tetragonal Mg8CuAuO10 (magnesium copper gold oxide) [P4/m, #83] by r2SCAN (remark: doubtful: the cell and its end members may not have kept one structure) → enthalpy of mixing ΔH_mix from the I4/m end members Mg4CuO5 and Mg4AuO5 13.77 meV/atom
orthorhombic ordered InP0.25As0.75(100) surface [Pmn21, #31], 4.3 Å thick layer by HSE06 → electron affinity χ 3.32 eV